Bi2GaIn2SbSe9 (Cm) by Hartree-Fock (remark: doubtful: it includes the strain energy of another functional's geometry) => mixing enthalpy with respect to C2/m Bi2In2Sb2Se9 and C2/m Bi2In2Ga2Se9 -19.19 meV atom⁻¹